| formula | space group | system | method | remark | ΔE_f [eV atom⁻¹] |
|---|---|---|---|---|---|
| As2BaPd2 | P4/mmm | - | LAK | doubtful: it includes the strain energy of another functional's geometry | -0.74 |
| CsPbBr3 | Amm2 | - | GGA-PBEsol | - | -1.42 |
| trirutile-type magnesium tantalate | - | - | r2SCAN meta-GGA | doubtful: it includes the strain energy of another functional's geometry | -3.13 |
| O6Sc2SrTi | R3 | - | LAK | doubtful: it includes the strain energy of another functional's geometry | -3.56 |
| BaHf2O6Sr | Amm2 | - | GGA-PBEsol | - | -3.40 |
| Al22Eu6Sn | Fm-3m | - | PBE+U | - | -0.16 |
| HfSi6W2 | C2/m | - | DFT-LDA | doubtful: it includes the strain energy of another functional's geometry | -0.42 |
| AlNa4O6V | F222 | - | DFT-LDA | doubtful: it includes the strain energy of another functional's geometry | -2.57 |
| BaMgSTe | R3m | - | GGA-PBE | - | -1.40 |
| AuCoSn8 | C222 | - | SevenNet-l3i5 (machine-learned potential) | - | -0.09 |
| Ca2GdIn2P4 | Pnnm | - | PBE+U | - | -0.81 |
| ordered Hf0.75Zr0.25O2 | P-4m2 | - | r2SCAN meta-GGA | - | -3.85 |
| Cd4S2SeTe | P-4m2 | - | GGA-PBE | doubtful: it includes the strain energy of another functional's geometry | -0.55 |
| AgCuNi4Sb2 | Pm | - | AM05 | doubtful: it includes the strain energy of another functional's geometry | -0.06 |
| CO6Si2 | C222 | - | GGA-PBE | doubtful: it includes the strain energy of another functional's geometry | -1.99 |
| Nb2AsP | Imm2 | - | GGA-PBEsol | - | -0.92 |
| HfSiTa | Pnma | - | r2SCAN meta-GGA | doubtful: it includes the strain energy of another functional's geometry | -0.74 |
| C4Ge4HfSi7 | P3m1 | - | PET-OMat-S (machine-learned potential) | doubtful: it includes the strain energy of another functional's geometry | 0.14 |
| CaH4Pb | P-6m2 | - | DFT-LDA | - | -0.16 |
| GeO4Te | Cmmm | - | SevenNet-l3i5 (machine-learned potential) | - | -1.13 |
| S4SnZr | Cmmm | - | WC | doubtful: it includes the strain energy of another functional's geometry | -0.89 |
| ordered Ga0.375Al0.625N | P3m1 | P3m1 ordering, 12% unlike pairs | PET-MAD-S 1.6 (machine-learned potential) | - | -1.28 |
| Al2GaInS6 | R3 | - | SevenNet-0+D3(BJ) (machine-learned potential) | - | -0.89 |
| ordered MoS0.25Te1.75 | P3m1 | - | MACE-MPA-0 (machine-learned potential) | doubtful: it includes the strain energy of another functional's geometry | -0.33 |